Simulation summary

PBE run on body-centered cubic nickel finished: calculated density = 8.881 g/cm³, average nearest-neighbor distance = 2.425 angstrom, lattice constant a = 2.800 angstrom, average distance from the Ni site to its 8 nearest neighbors = 2.425 angstrom [expt.: Ni (bcc, Im-3m): a = 2.82 Å (film, for GaAs(001), epitaxial on GaAs(001), grown at 170 K); Ni (α): density = 8.9 g/cm³ (293 K)]
PBE run on MnFe2CoNi8 in Pmm2, -1.2% uniaxial strain along [010] finished: net magnetization = 1.30 μB/atom
PBE run on NbSiC2 in P63mc, in the TiSiC2 lattice finished: calculated Eg = 0.00 eV
vdW-DF-cx run on GeSb2Se4, sheet, -1.6% biaxial strain in its plane (remark: doubtful) finished: ionization potential = 4.74 eV
HSE06 run on monoclinic strontium zinc tungstate, under biaxial strain of +1.5% in the (001) plane finished: calculated minimum direct band gap = 4.661 eV
PBE+D3(BJ) run on Au2Ga2SSe3 in P3m1 finished: average volume per atom = 24.1 A^3/atom
PET-MAD-S 1.6 (machine-learned potential) run on SnSi5C6 in P3m1, under biaxial strain of +0.75% in the (10-10) plane finished: strain energy = 1.861 meV atom⁻¹, mean in-plane stress σ∥ (positive = tensile) = 3.490 GPa
PBE run on SbP4TaO10 in Pc finished: lattice constant a = 7.876 angstrom, cell parameter along the b axis = 10.07 angstrom, unit-cell parameter c = 6.767 angstrom, calculated density = 3.955 g/cm³, average nearest-neighbor distance = 1.675 angstrom, interaxial angle β in the conventional cell = 113.5 degrees
PBE+D3(BJ) run on TaMoS4 in P-6m2, under biaxial strain of +3.6% in the (0001) plane finished: (0001) out-of-plane strain = -0.807 %
PBEsol run on Sc3SbSe3Te3 in Cm (remark: doubtful) finished: directionally averaged hole effective mass (harmonic mean) = 0.353 m_e
PBE run on KBaSnBiO6 in F-43m, at 12 GPa finished: lattice constant a = 8.190 angstrom, calculated density = 7.255 g/cm³, average nearest-neighbor distance = 2.206 angstrom, average distance from the Sn site to its 6 nearest neighbors = 2.028 angstrom
rev-vdW-DF2 run on NiZnN2Cl2 in Amm2 finished: distance from Cl to its farthest first-shell neighbor = 2.309 angstrom
PBE run on ordered Mg0.75Zn0.25S in R-3m, at 6 GPa finished: average electron effective mass = 0.32 m_e
PBEsol run on Mo3B in Cmcm finished: electronic density of states near the Fermi level (within about 0.2 eV) = 0.668 states/eV per atom
PBEsol run on In2CdMnCl6 in R3, in the Ag2CdMnCl6 lattice finished: net magnetization = 0.50 μB/atom
PBEsol run on K2HgO2 in I4/mmm, -3% biaxial strain in the (110) plane finished: calculated minimum direct band gap = 2.414 eV